Calculated properties

β-Si$_3$N$_4$(0001) with 6.0 NH$_2$/nm² and 6.0 NH/nm², band of the antisymmetric Si-C stretch of CH3 bonded to Si (mixed with the rock of CH3 bonded to Si; the lower in wavenumber of 2 such; one mode per cell) at the reacting site after the step N-H* + SiMe3(NMe2) → N-SiMe2(NMe2)* + CH4, cell area 1.5 nm² by PBEsol (remark: not checked against measurements; the product may have lower forms; rough, from few k-points) => infrared band strength per cell, summed over the two in-plane axes 48 km/mol
organosilicate glass (SiCOH) with 25% of its bridges as Si-CH$_2$-Si (Si$_{32}$C$_{16}$O$_{48}$H$_{32}$ model), reaction Si-C + H2S → Si-SH + H-C of one molecule with one Si-C bond, mean of representative bonds, n = 3 by r2SCAN+rVV10 (remark: this method missed its lab check on reaction energies; the glass is a bond-switching model) => net reaction energy E$_{rxn}$ (reference: molecule in vacuum and empty glass matrix, negative values favorable) 0.53 eV
gas-phase proton-transfer reaction Sn(CH$_3$)I$_3$ + HI → SnI$_4$ + CH$_4$ by r2SCAN-D4//ωB97X-D3(BJ) (remark: the same calculation in ωB97M-V missed its lab check on activation energies) => H(TS) − H(separated reactants) at 298 K on the singlet (S = 0) surface 125.1 kJ/mol
a single Sn adatom on bare RuAl(110), unreacted with the surface by PBEsol (remark: the same calculation in r2SCAN+rVV10 missed its lab check; the program warned about an electronic state) => energy required to remove the adatom from the surface to vacuum as a free atom 4.77 eV